Computed values

When YPdZn [P-62m] is calculated with r2SCAN, the enthalpy of formation is -0.76 eV/atom.
When TiNbCl [P4/nmm] is calculated with r2SCAN+D4, the average volume per atom is 18.2 A^3/atom.
We ran r2SCANh on NaLi<sub>3</sub>TiO<sub>4</sub> [I222] and found that its computed lowest direct bandgap is 6.42 eV, its mass density is 2.56 g/cc and its energy above the convex hull of competing phases is 96 meV atom⁻¹.
We ran r2SCAN on AgGdO<sub>2</sub> [R-3m] and found that its average volume per atom is 17.2 A^3/atom.
When cryolithionite (Na<sub>3</sub>Li<sub>3</sub>Al<sub>2</sub>F<sub>12</sub>) is calculated with HSE06, the computed lowest direct bandgap is 9.85 eV.
When cesium hexabromoselenate [Fm-3m] is calculated with rev-vdW-DF2, the enthalpy of formation is -1.02 eV/atom.
We ran r2SCAN on BaCrPa2CN4 [Immm] and found that its computed bandgap is 0.00 eV.
We ran r2SCAN+rVV10 on RbKO [R-3m] and found that its mass density is 3.14 g/cc, its energy above the convex hull of competing phases is 43 meV atom⁻¹ and its energy of cohesion is 2.66 eV/atom.